DFT results

Compound & Space group & System & Theory & Result \\
\hline
Sc-Ru-Pt compound Sc₄Ru₃Pt & R3̄m, rhombohedral & 99Ru Mössbauer parameters & r²SCAN & mean isomer shift against Ru metal -0.16 mm/s \\
zirconium nickel arsenide (Zr₂Ni₂As₃) & C2/m, monoclinic & - & r²SCAN & electrons per atom (filled shells, Zr 4d) 3.1; band centre from the Fermi level (filled shells, Zr 4d) -2.87 eV; electrons per atom (filled shells, Ni 3d) 8.9; band centre from the Fermi level (filled shells, Ni 3d) -2.12 eV; electrons per atom (filled shells, As 4s) 1.6; band centre from the Fermi level (filled shells, As 4s) -11.93 eV \\
calcium gallium arsenide (Ca₃GaAs₃) & P6₃/m, hexagonal & - & r2SCAN+rVV10 & hole mass (in the ab plane) 1.2 m_e; hole mass (along c) 0.67 m_e \\
uranium chromium phosphide (UCr₅P₃) & P2₁/m, monoclinic & - & r²SCAN & nearest neighbours (Cr–P) 2.34 Å; nearest neighbours (U–P) 2.88 Å \\
SrZr3N4 & P63/mmc & - & r²SCAN & reflectance (450 nm) 14 %; reflectance (550 nm) 27 %; reflectance (633 nm) 83 %; reflectance (650 nm) 84 % \\
Mg5Pd2 & P63/mmc & - & r²SCAN & reflectance (450 nm) 70 %; reflectance (550 nm) 76 %; reflectance (633 nm) 76 %; reflectance (650 nm) 76 % \\
InCrS2 & Cm & - & r²SCAN & shear modulus 19.1 GPa; Young's modulus 46.5 GPa; Poisson ratio 0.22; density 4.43 g/cm³; hydrostatic bulk modulus 21.4 GPa; universal anisotropy index 3.1 \\
Y2RuIrIn & Imm2 & - & r²SCAN & colour CIELAB (L*) 75; colour CIELAB (a*) 0.00; colour CIELAB (b*) -1; colour CIELAB (C*) 1 \\